Simulation summary

formula, symmetry, system, theory, Seebeck coefficient α for a doping density of 1e+18/cm³ at 600 K [uV/K], Seebeck coefficient α for a doping density of 1e+19/cm³ at 600 K [uV/K], Seebeck coefficient α for a doping density of 1e+20/cm³ at 600 K [uV/K]
orthorhombic Sr2MgBiP, No. 36, positive charge carriers (holes), HSE06 with spin–orbit coupling, 446, 257, 121